Computed values

Q: What does HSE06 ΔSCF on r2SCAN+rVV10 geometries give for a surface Si atom (bonded to 3 N, and to O of the adsorbate; 1.3 Å below the adsorbate-free surface's top heavy atom) beside adsorbed atomic O on (10-10) surface of β-Si3N4 with NH2 and NH coverages of 4.5 and 4.5 nm⁻² (0.76 nm⁻² coverage) (remark: its lab check passed, but had no case like this; at best metastable, as a reacted form is lower; a bond of the surface opens)?
A: The core-level Si 2p3/2 binding energy (from the vacuum level of the adsorbate-free surface, calibrated to one measured line) is 105.90 eV and the core-level Si 2p3/2 binding-energy shift (relative to the substrate's own line) is 0.31 eV.

Task: estimate the r2SCAN ΔSCF on r2SCAN+rVV10 geometries result for a Si atom (bonded to 3 Cl and Si, and to O of the surface) of intact adsorbed Si2Cl6 on clean monoclinic HfO2(-111) surface (0.76 nm⁻² coverage) (remark: its lab check passed, but had no case like this; at best metastable, as a reacted form is lower).
Answer: core-level Si 2p3/2 binding energy (from the vacuum level of the adsorbate-free surface, calibrated to one measured line) 107.51 eV

Q: What does PBEsol ΔSCF on r2SCAN+rVV10 geometries give for a surface Si atom (bonded to 3 Si, and to Si of the adsorbate; level with the adsorbate-free surface's top heavy atom) beside the adsorbed product of the step Si-H* + SiH3(NiPr2) → Si-SiH3* + HNiPr2 on H–Si(110) (one Si–H bond per top-layer atom) (0.80 nm⁻² coverage) (remark: its lab check passed, but had no case like this; the product may have lower forms)?
A: The core-level Si 2p3/2 binding energy (from the vacuum level of the adsorbate-free surface, calibrated to one measured line) is 104.12 eV and the core-level Si 2p3/2 binding-energy shift (relative to the substrate's own line) is 0.09 eV.

Task: estimate the r2SCAN ΔSCF on r2SCAN+rVV10 geometries result for a surface Si atom (bonded to 3 Ni, and to N of the adsorbate; 0.3 Å above the adsorbate-free surface's top heavy atom) beside intact adsorbed Ta(NtBu)(NEt2)3 on bare NiSi(010), in the setting Pnma, whose b is the shortest axis (coverage 0.44 per nm²) (remark: its lab check passed, but had no case like this; the thin slab distorts; the surface is metastable, as it has a lower form).
Answer: core-level Si 2p3/2 binding energy (from the Fermi level, calibrated to one measured line) 100.00 eV, core-level Si 2p3/2 binding-energy shift (relative to the substrate's own line) 0.43 eV, initial-state part of the Si 2p3/2 shift (relative to the substrate's own line) 0.41 eV and final-state (screening) part of the Si 2p3/2 shift (relative to the substrate's own line) 0.02 eV